formula & space group & functional & remark & bulk modulus [GPa] \\
\hline
Ag2Ni8Fe & C2/m & MACE-MPA-0 (machine-learned potential) & - & 164 \\
ordered Sn0.25Si0.25Ge0.5 & Pmm2 & MACE-MPA-0 (machine-learned potential) & - & 63 \\
Cd5ZnSe3Te3 & P3m1 & Stillinger-Weber (force field) & - & 49 \\
Sn3NiCr2 & Cmmm & PET-OMat-S (machine-learned potential) & doubtful: the cell is unstable against strain in DFT & 57 \\